DFT results

With r2SCAN+SOC, we obtain for Ag substituting for Na in KNaSmTaO5 (P4/nmm) (1 in 4) a net spin magnetic moment per cell of 19.92 μB, a maximum spin magnetic moment on a single atom of 4.800 μB and a maximum on-site orbital magnetic moment (absolute value) of 0.580 μB.
With GGA-PBEsol, we obtain for a neutral Co-on-Ni antisite defect (next to 4 Cu and 8 Ni) in tetragonal CoNiCu (P4mm) (simulation box of 54 atoms) (remark: doubtful) a net spin magnetic moment per cell of 40.97 μB.
Calculations on Cr replacing Mg in zinc blende magnesium selenide (with 3.7% chromium) with mBJ yield a net spin magnetic moment per cell of 4 μB and a maximum spin magnetic moment on a single atom of 3.672 μB.
With GAM, we obtain for Hg substituting for Ag (3-fold site) in Ca2RuAg3O6 (C2/m) (1 in 9) (remark: not the ground state) a net spin magnetic moment per cell of 8 μB and a maximum spin magnetic moment on a single atom of 1.992 μB.